the β-Si3N4(0001) surface bearing 6.0 OH and 6.0 NH per nm², with 4.0 HCl per nm² adsorbed (1.50 nm^2 surface supercell) was studied in r2SCAN+rVV10 (remark: a rebuilt layer, which a real surface needn't reach; from a provisional projection; the starting surface has a lower form), where its avg. ICOHP (Si–N back bonds, intact), before modification, surface Si binding 1 added Cl equals -8.11 eV and its avg. ICOHP (Si–N back bonds, intact), after modification, surface Si bound to 1 added Cl equals -8.17 eV.